Computed values

compound & symmetry & system & functional & remark & result \\
\hline
tetragonal V$_3$Mo$_2$Rh intermetallic & P4/mmm & (110)-oriented surface, 6.4 Å film & PBEsol & - & density of states within about 0.2 eV of the Fermi level 1.108 states/eV per atom \\
orthorhombic Ti$_2$NbSn intermetallic & Ama2 & (110)-oriented surface, 10.7 Å film & PBEsol & - & density of states within about 0.2 eV of the Fermi level 1.343 states/eV per atom \\
trigonal Zr$_2$Ni$_3$CuGa$_2$ intermetallic & P3m1 & (11$\bar{2}$0)-oriented surface, 10.2 Å film & vdW-DF3-opt2 & - & density of states within about 0.2 eV of the Fermi level 0.768 states/eV per atom \\
tetragonal La$_2$Sc$_2$Bi$_2$P (lanthanum scandium bismuth phosphide) & I4/mmm & (100)-oriented surface, 12.1 Å film & PBEsol & - & density of states within about 0.2 eV of the Fermi level 1.031 states/eV per atom \\
monoclinic ScIBr & P2$_1$/m & 2D sheet, 1 layer & r2SCAN+D3(BJ) & doubtful: the cells may differ in a second way, such as a distortion that only some of them made, so their differences needn't come from the stated change & density of states within about 0.2 eV of the Fermi level 0.751 states/eV per atom \\
HfTaCN & P3m1 & (11-20) surface, 9.3 Å film & r2SCAN & - & density of states within about 0.2 eV of the Fermi level 0.423 states/eV per atom \\
tetragonal RuCo$_2$Al$_3$ intermetallic & P4/mmm & (110)-oriented surface, 4.1 Å film & HSE06 & doubtful: the cells may be in different spin or electronic states, so their differences needn't come from the stated change & density of states within about 0.2 eV of the Fermi level 0.292 states/eV per atom \\
monoclinic La$_2$Ni intermetallic & C2/m & (110)-oriented surface, 7.0 Å film & BLYP & - & density of states within about 0.2 eV of the Fermi level 1.303 states/eV per atom \\
cubic Al$_{12}$Si (aluminum silicide) & Im$\bar{3}$ & (001)-oriented surface, 11.4 Å film & rev-vdW-DF2 & - & density of states within about 0.2 eV of the Fermi level 0.409 states/eV per atom \\
monoclinic Sr$_3$Cu$_4$Al$_2$ intermetallic & C2/m & (110)-oriented surface, 8.0 Å film & r2SCAN & - & density of states within about 0.2 eV of the Fermi level 0.639 states/eV per atom \\
tetragonal La$_2$Pd$_2$Sn intermetallic & P4/mbm & (100)-oriented surface, 7.8 Å film & PBEsol & - & density of states within about 0.2 eV of the Fermi level 0.627 states/eV per atom \\
ZrTaC2 & C2/m & (010) surface, 4.8 Å film & PBEsol & - & density of states within about 0.2 eV of the Fermi level 0.438 states/eV per atom \\
trigonal Sr$_2$Ni$_4$GeSi & P$\bar{3}$m1 & (10$\bar{1}$0)-oriented surface, 3.5 Å film & GAM & doubtful & density of states within about 0.2 eV of the Fermi level 1.060 states/eV per atom \\
LaTiAlGe2 & I-4m2 & (100) surface, 10.2 Å film & LDA & - & density of states within about 0.2 eV of the Fermi level 0.852 states/eV per atom \\
trigonal Ca$_2$MgAg$_3$ intermetallic & P$\bar{3}$m1 & (10$\bar{1}$0)-oriented surface, 13.0 Å film & r2SCAN & doubtful & density of states within about 0.2 eV of the Fermi level 0.564 states/eV per atom \\
tetragonal ordered In$_{0.5}$Al$_{0.5}$Se & I4/mcm & (100)-oriented surface, 4.1 Å film & PBEsol & doubtful & density of states within about 0.2 eV of the Fermi level 0.170 states/eV per atom \\
hexagonal DyAgPb intermetallic & P6$_3$mc & - & r2SCAN & - & density of states within about 0.2 eV of the Fermi level 1.669 states/eV per atom; spin polarisation near the Fermi level -90.93 %; largest spin moment on one atom 4.671 μB \\
trigonal diiron silicide & P$\bar{3}$m1 & (11$\bar{2}$0)-oriented surface, 3.9 Å film & HSE06 & - & density of states within about 0.2 eV of the Fermi level 0.299 states/eV per atom; spin polarisation near the Fermi level -12.60 %; largest spin moment on one atom 2.983 μB \\
Cu2GeS3 & Imm2 & (010) surface, 16.5 Å film & SG4 & - & density of states within about 0.2 eV of the Fermi level 0.077 states/eV per atom \\
SrCaAuAg intermetallic & - & film, in (110) orientation,, about 8 Å thick, with Zn for the outermost Ag & PBEsol & - & density of states within about 0.2 eV of the Fermi level 0.849 states/eV per atom \\
ruthenium diboride & - & film, in (110) orientation,, about 7 Å thick & HSE06 & - & density of states within about 0.2 eV of the Fermi level 0.210 states/eV per atom \\
rhombohedral vanadium(III) sulfide & R$\bar{3}$c & (10$\bar{1}$1)-oriented surface, 7.0 Å film & PBEsol & doubtful & density of states within about 0.2 eV of the Fermi level 0.621 states/eV per atom; spin polarisation near the Fermi level 43.13 %; largest spin moment on one atom 1.200 μB \\
YScGa intermetallic & - & film, in (100) orientation,, about 8 Å thick (on the ordered crystal's own axes) & SG4 & - & density of states within about 0.2 eV of the Fermi level 1.046 states/eV per atom \\
tetragonal ScHfCoZn intermetallic & P4mm & (110)-oriented surface, 9.0 Å film & r2SCAN+rVV10 & - & density of states within about 0.2 eV of the Fermi level 0.639 states/eV per atom; spin polarisation near the Fermi level 6.63 %; largest spin moment on one atom 1.453 μB \\